Al1 As2 B3 P2 [P3m1], (11-20) surface plane, film 5.1 angstroms in thickness by DFT-r2SCAN => electron affinity 5.34 eV